| Compound | Space group | System | Functional | Remark | Result |
|---|---|---|---|---|---|
| BaAu2SnTe4 | I222, No. 23 | 197Au Mössbauer resonance | r²SCAN+rVV10 | - | QS(Au) -3.95 mm/s; EFG Vzz (Au) -37.1 ×10²¹ V/m²; gold electric field gradient (EFG) asymmetry parameter 0.17 |
| germanium(IV) oxide | Ama2, No. 40 | at 600 K | DFT-r2SCAN | - | phonon thermal conductivity (κph) 3.8 W m⁻¹ K⁻¹; phonon thermal conductivity of the isotopically pure crystal 3.8 W m⁻¹ K⁻¹; κL at 100 nm grain size 3.2 W m⁻¹ K⁻¹; thermal diffusivity of the lattice 1.7 mm²/s; specific-heat-weighted anharmonic phonon linewidth in percent of frequency 3.5 |
| amorphous Zr2Al2O7 | - | Cr on Al's site, mean over sites | DFT-HSE06 | this method missed its lab check; a learned potential made the glass; only 3 of 6 sites gave a value; often inside a band | vertical CTL (+1 → +2) vs. VBM -0.24 eV; +1 → +2 charge transition level below the conduction band bottom, atoms fixed in the relaxed structure of charge state +1 5.72 eV |
| Sc5Co2Te | I4/mcm, No. 140 | - | DFT-r2SCAN | - | spin-wave exchange stiffness D 482 meV Å²; magnetic exchange stiffness (Aex) 1.2 pJ/m |